DFT results

Formula  Case  Theory  Remark  Result
the reaction cyclo[C(CHCH2)CHCHCHCHCH]* + O* → cyclo[C(CHCH)CHCHCHCHCH]* + OH* on Ru(0001)  -  rev-vdW-DF2  -  TS C···H distance (bond cleavage) 1.46 Å; length of the forming H-O bond in the transition state 1.28 Å; magnitude of the imaginary frequency at the transition state in the rigid-slab approximation 1616 cm^-1; transition-state net Bader charge of the adsorbate -1.37 e; ZPE correction to the forward barrier -0.16 eV
HCN* → CN* + H* on Ir(211)  -  rev-vdW-DF2  -  TS C···H distance (bond cleavage) 1.49 Å; magnitude of the imaginary frequency at the transition state in the rigid-slab approximation 803 cm^-1; transition-state net Bader charge of the adsorbate -0.74 e; ZPE correction to the forward barrier -0.13 eV
surface step cyclo[C(CH$_2$)CHCHCHCH]* → cyclo[C(CH)CHCHCHCH]* + H* on the Ni-terminated δ-Ni$_2$Si(100) surface, axes b < a < c  -  rev-vdW-DF2  -  TS C···H distance (bond cleavage) 2.07 Å; magnitude of the imaginary frequency at the transition state in the rigid-slab approximation 286 cm^-1; transition-state net Bader charge of the adsorbate -0.55 e; ZPE correction to the forward barrier -0.16 eV
the reaction CH3CH2CH2C* → CH3CH2CHC* + H* on W(110)  -  rev-vdW-DF2  -  TS C···H distance (bond cleavage) 1.56 Å; magnitude of the imaginary frequency at the transition state in the rigid-slab approximation 891 cm^-1; transition-state net Bader charge of the adsorbate -1.10 e; ZPE correction to the forward barrier -0.14 eV
surface reaction CH$_2$_ads → CH_ads + H_ads on CoSi(100), Co/Si termination  -  rev-vdW-DF2  -  TS C···H distance (bond cleavage) 1.73 Å; magnitude of the imaginary frequency at the transition state in the rigid-slab approximation 559 cm^-1; transition-state net Bader charge of the adsorbate -1.04 e; ZPE correction to the forward barrier -0.13 eV
CH$_3$C(CH)CH$_3$* → CH$_3$C(C)CH$_3$* + H* on Mo(110)  -  rev-vdW-DF2  -  TS C···H distance (bond cleavage) 1.67 Å; magnitude of the imaginary frequency at the transition state in the rigid-slab approximation 849 cm^-1; transition-state net Bader charge of the adsorbate -0.99 e; ZPE correction to the forward barrier -0.12 eV
surface reaction CH$_3$CCHC_ads → CH$_2$CCHC_ads + H_ads on NiSi(111), Ni/Si termination  -  rev-vdW-DF2  -  TS C···H distance (bond cleavage) 1.55 Å; magnitude of the imaginary frequency at the transition state in the rigid-slab approximation 1025 cm^-1; transition-state net Bader charge of the adsorbate -2.80 e; ZPE correction to the forward barrier -0.16 eV
reaction CpH* → (Cp)* + H* on Al/Ni-terminated NiAl(110) precovered with 6.4 Al(CH3) per nm²  surface cell area 0.94 nm²  rev-vdW-DF2  the layer rearranges into a higher form than its reference, and a lower one may exist  TS C···H distance (bond cleavage) 1.54 Å; magnitude of the imaginary frequency at the transition state in the rigid-slab approximation 647 cm^-1; transition-state net Bader charge of the adsorbate -0.58 e; ZPE correction to the forward barrier -0.18 eV
reaction Cu(CH3CH(CH2)CH3)* → Cu(CH3C(CH2)CH3)* + H* on Al-terminated θ-CuAl2(001)  -  rev-vdW-DF2  the barrier may be too low, as DFT didn't follow the whole path  TS C···H distance (bond cleavage) 1.49 Å; magnitude of the imaginary frequency at the transition state in the rigid-slab approximation 855 cm^-1; transition-state net Bader charge of the adsorbate -0.83 e; ZPE correction to the forward barrier -0.14 eV
*(CH3)2NNH2 → *CH3N(CH2)NH2 + *H over Cu(111)  -  rev-vdW-DF2  -  TS C···H distance (bond cleavage) 1.92 Å; magnitude of the imaginary frequency at the transition state in the rigid-slab approximation 531 cm^-1; transition-state net Bader charge of the adsorbate 0.07 e; ZPE correction to the forward barrier -0.20 eV
surface reaction CH$_3$CH$_2$CH$_2$CH$_2$_ads → CH$_3$CH$_2$CH$_2$CH_ads + H_ads on IrAl(110), Al/Ir termination  -  rev-vdW-DF2  -  TS C···H distance (bond cleavage) 1.58 Å; magnitude of the imaginary frequency at the transition state in the rigid-slab approximation 673 cm^-1; transition-state net Bader charge of the adsorbate -0.21 e; ZPE correction to the forward barrier -0.11 eV
reaction W((CH3)3CN)2(N(CH3)2)2* → W(CH3C(CH2)(CH3)N)((CH3)3CN)(N(CH3)2)2* + H* on Si-terminated tetragonal WSi2(112)  -  rev-vdW-DF2  -  TS C···H distance (bond cleavage) 1.47 Å; magnitude of the imaginary frequency at the transition state in the rigid-slab approximation 1297 cm^-1; transition-state net Bader charge of the adsorbate -0.98 e; ZPE correction to the forward barrier -0.20 eV
*CH$_3$NC(CH$_3$)NCH + *O → *CH$_3$NC(CH$_3$)NC + *OH on Rh(111)  -  rev-vdW-DF2  -  TS C···H distance (bond cleavage) 1.47 Å; length of the forming H-O bond in the transition state 1.18 Å; magnitude of the imaginary frequency at the transition state in the rigid-slab approximation 1378 cm^-1; transition-state net Bader charge of the adsorbate -0.92 e; ZPE correction to the forward barrier -0.17 eV
CH$_3$C(C)NCHC* → CH$_2$C(C)NCHC* + H* on Ni(111)  -  rev-vdW-DF2  -  TS C···H distance (bond cleavage) 1.56 Å; magnitude of the imaginary frequency at the transition state in the rigid-slab approximation 986 cm^-1; transition-state net Bader charge of the adsorbate -0.95 e; ZPE correction to the forward barrier -0.17 eV
the reaction Ti(CH3CH(CH3)O)4* → Ti(CH3CH(CH3)O)3(CH3C(CH3)O)* + H* on Al-terminated Al3Ti(110) precovered with 5.9 CH3 per nm²  1.87 nm² cell  rev-vdW-DF2  the barrier may be too low, as DFT didn't follow the whole path  TS C···H distance (bond cleavage) 1.93 Å; magnitude of the imaginary frequency at the transition state in the rigid-slab approximation 420 cm^-1; ZPE correction to the forward barrier -0.08 eV
reaction Ru(dmbd)* → Ru(CH3C(CH2)C(CH2)CH2)* + H* on Al-terminated RuAl(100)  dmbd: 2,3-dimethylbutadiene  rev-vdW-DF2  the barrier may be too low, as DFT didn't follow the whole path  TS C···H distance (bond cleavage) 1.58 Å; magnitude of the imaginary frequency at the transition state in the rigid-slab approximation 857 cm^-1; transition-state net Bader charge of the adsorbate -1.79 e; ZPE correction to the forward barrier -0.15 eV
splitting of adsorbed CH$_3$CCH into adsorbed CH$_3$CC and one hydrogen adatom on the nitrogen-terminated (10$\bar{1}$1) plane of epsilon-phase TaN  -  rev-vdW-DF2  -  TS C···H distance (bond cleavage) 1.87 Å; magnitude of the imaginary frequency at the transition state in the rigid-slab approximation 818 cm^-1; transition-state net Bader charge of the adsorbate -1.42 e; ZPE correction to the forward barrier -0.14 eV
surface reaction CH$_3$CCHCCH$_2$_ads → CH$_2$CCHCCH$_2$_ads + H_ads on Al$_3$Sc(111), Al/Sc termination  -  rev-vdW-DF2  -  TS C···H distance (bond cleavage) 1.65 Å; magnitude of the imaginary frequency at the transition state in the rigid-slab approximation 1042 cm^-1; transition-state net Bader charge of the adsorbate -2.70 e; ZPE correction to the forward barrier -0.17 eV
the reaction C2H5* → CH3CH* + H* on Co/Si-terminated CoSi2(110)  -  rev-vdW-DF2  -  TS C···H distance (bond cleavage) 1.71 Å; magnitude of the imaginary frequency at the transition state in the rigid-slab approximation 453 cm^-1; transition-state net Bader charge of the adsorbate -1.00 e; ZPE correction to the forward barrier -0.14 eV
the reaction CHCHCHCH* → CHCHCCH* + H* on Si-terminated hexagonal MoSi2(10-11)  -  rev-vdW-DF2  -  TS C···H distance (bond cleavage) 1.62 Å; magnitude of the imaginary frequency at the transition state in the rigid-slab approximation 1135 cm^-1; transition-state net Bader charge of the adsorbate -2.86 e; ZPE correction to the forward barrier -0.18 eV
surface reaction CH$_2$CCHCC_ads → CHCCHCC_ads + H_ads on RhAl(110), Al/Rh termination  -  rev-vdW-DF2  -  TS C···H distance (bond cleavage) 1.63 Å; magnitude of the imaginary frequency at the transition state in the rigid-slab approximation 778 cm^-1; transition-state net Bader charge of the adsorbate -1.42 e; ZPE correction to the forward barrier -0.16 eV
surface reaction C$_2$H$_5$_ads → CH$_3$CH_ads + H_ads on CoAl(110), Al/Co termination  -  rev-vdW-DF2  -  TS C···H distance (bond cleavage) 1.65 Å; magnitude of the imaginary frequency at the transition state in the rigid-slab approximation 685 cm^-1; transition-state net Bader charge of the adsorbate -0.63 e; ZPE correction to the forward barrier -0.10 eV